Calculated properties

| Formula | Symmetry | Theory | Mean atomic volume [A^3/atom] |
|---|---|---|---|
| Pt5Cu3 | R-3m | DFT-r2SCAN | 14 |
| SrTiF5 | P21/c | r²SCAN+U | 14 |
| CaTaRh2 | P4/mmm | DFT-r2SCAN | 18 |
| ScTaSi2O8 | I-4m2 | DFT-r2SCAN | 10 |